Computed values

- chlorothiazide form I (C7H6O4N3S2Cl): r²SCAN+rVV10 d_NN(H–N) 1.02 Å, d_NN(C–H) 1.08 Å, d_NN(C–N) 1.30 Å, NN C–C separation 1.38 Å, d_NN(O–S) 1.44 Å, d_NN(C–Cl) 1.72 Å
- samarium holmium chloride SmHoCl3 [C2/m, monoclinic]: r²SCAN+rVV10 d_NN(Ho–Cl) 2.72 Å, d_NN(Sm–Cl) 2.74 Å
- BrF2KSn [P21/m, monoclinic]: r²SCAN+rVV10 d_NN(Sn–F) 2.05 Å, d_NN(K–F) 2.57 Å, d_NN(Sn–Br) 3.19 Å
- iron vanadium oxide Fe2V2O7 [C2/m, monoclinic]: r²SCAN+U d_NN(V–O) 1.71 Å, d_NN(Fe–O) 2.09 Å